According to r2SCAN+rVV10, LaPdSb2 (P4/nmm, no. 129) has an ε2 at 3 eV excluding the intraband (Drude) term of 11 and an ε2 at 5 eV excluding the intraband (Drude) term of 7.5.
According to r2SCAN+rVV10, RbBr2Cl (R3m, no. 160) has an enthalpy of formation of -1.15 eV per atom.
According to r²SCAN, ZrTi7N8 (Fm-3m, no. 225) has a first-neighbor distance r(Ti–N) of 2.09 angstrom and a first-neighbor distance r(Zr–N) of 2.19 angstrom.
According to r²SCAN, Ca3Mg4Zn4 (Immm, no. 71) has an enthalpy of formation of -0.17 eV per atom.